Simulation summary

With harmonic transition-state theory on optB88-vdW//rev-vdW-DF2, we obtain for *AlHI → *AlI + *H on the Al/Ir-terminated IrAl(110) facet (remark: the same calculation in rev-vdW-DF2 missed its lab check on barriers; a bond is so stretched that an adsorbate may be little more than its pieces) a 200 °C forward rate constant, log10(k/s⁻¹) of 12.0, a 300 °C forward rate constant, log10(k/s⁻¹) of 12.2 and a 400 °C forward rate constant, log10(k/s⁻¹) of 12.3.
Calculations on the reaction RuCp(CO)2* → RuCp(CO)* + CO* on Ru(10-15) with harmonic transition-state theory on rev-vdW-DF2 (remark: this method missed its lab check on barriers) yield a 200 °C forward rate constant, log10(k/s⁻¹) of 11.8, a 300 °C forward rate constant, log10(k/s⁻¹) of 12.0, a 400 °C forward rate constant, log10(k/s⁻¹) of 12.1 and a log₁₀(k_−1/s⁻¹), reverse step, per site with θ = 1 for each reacting adsorbate, T = 300 °C of 7.6.
With harmonic transition-state theory on RPBE//rev-vdW-DF2, we obtain for the reaction CH3CCCCH3* → CH3CC* + CH3C* on Al/Ni-terminated NiAl(110) a 200 °C forward rate constant, log10(k/s⁻¹) of -0.2, a 300 °C forward rate constant, log10(k/s⁻¹) of 2.2, a 400 °C forward rate constant, log10(k/s⁻¹) of 3.9 and a log₁₀(k_−1/s⁻¹), reverse step, per site with θ = 1 for each reacting adsorbate, T = 300 °C of 3.9.
Calculations on the surface reaction Al(CH3)Br_ads → AlBr_ads + CH3_ads on Al3Ti(110), Al termination with harmonic transition-state theory on rev-vdW-DF2 (remark: this method missed its lab check on barriers) yield a 200 °C forward rate constant, log10(k/s⁻¹) of 7.5, a 300 °C forward rate constant, log10(k/s⁻¹) of 8.3, a 400 °C forward rate constant, log10(k/s⁻¹) of 8.9 and a log₁₀(k_−1/s⁻¹), reverse step, per site with θ = 1 for each reacting adsorbate, T = 300 °C of 12.3.
With harmonic transition-state theory on optB88-vdW//rev-vdW-DF2, we obtain for the bond scission of adsorbed MoOF4 that gives MoF4* and O* on molybdenum (321) (remark: the same calculation in rev-vdW-DF2 missed its lab check on barriers; it probably has a faster way to split; no saddle, as the path falls straight to the products) a 200 °C forward rate constant, log10(k/s⁻¹) of 11.2, a 300 °C forward rate constant, log10(k/s⁻¹) of 11.4, a 400 °C forward rate constant, log10(k/s⁻¹) of 11.6, a log₁₀(k_−1/s⁻¹), reverse step, per site with θ = 1 for each reacting adsorbate, T = 300 °C of 2.0 and a log10 of the reactive sticking probability at 300 °C of 0.0.
With harmonic transition-state theory on r2SCAN+rVV10//rev-vdW-DF2, we obtain for the reaction RhCl(PF3)2* → Rh(PF3)2* + Cl* on Rh(111) precovered with 6.4 CH3 per nm² (1.57 nm² cell) (remark: the same calculation in rev-vdW-DF2 missed its lab check on clean surfaces' barriers; the saddle has no imaginary mode on a rigid slab; the slab's lower magnetic state isn't used; may be too fast, as any rise to the separated fragments isn't counted) a 200 °C forward rate constant, log10(k/s⁻¹) of 9.6, a 300 °C forward rate constant, log10(k/s⁻¹) of 10.1, a 400 °C forward rate constant, log10(k/s⁻¹) of 10.6 and a log10 of the reactive sticking probability at 300 °C, assuming no blocking by the layer of 0.0.
Calculations on SiH3SiH* → SiH3* + SiH* on Si-terminated PtSi(011) (b < a < c) with harmonic transition-state theory on RPBE//rev-vdW-DF2 yield a 200 °C forward rate constant, log10(k/s⁻¹) of 9.2, a 300 °C forward rate constant, log10(k/s⁻¹) of 9.8, a 400 °C forward rate constant, log10(k/s⁻¹) of 10.2 and a log₁₀(k_−1/s⁻¹), reverse step, per site with θ = 1 for each reacting adsorbate, T = 300 °C of 5.4.
Calculations on the reaction CH3CH(CH3)OH* → CH3CH(CH3)O* + H* on Ir(111) precovered with 11.6 F per nm² (1.03 nm² cell) with harmonic transition-state theory on optB88-vdW//rev-vdW-DF2 (remark: the same calculation in rev-vdW-DF2 missed its lab check on clean surfaces' barriers; may be too fast, as any rise to the separated fragments isn't counted) yield a 200 °C forward rate constant, log10(k/s⁻¹) of -0.5, a 300 °C forward rate constant, log10(k/s⁻¹) of 1.8 and a 400 °C forward rate constant, log10(k/s⁻¹) of 3.5.